DFT results

compound, symmetry, theory, result
cubic Ag1 F6 Rb2 Rh1, Fm-3m, PBEsol, wavenumber of the lowest-lying optical phonon at the Brillouin zone centre (negative if imaginary) -28.74 cm-1; signed birefringence (nε − nω) 0.000
orthorhombic F1 S1 Sb1, Pnma, LDA, V/N 17.4 Å³ per atom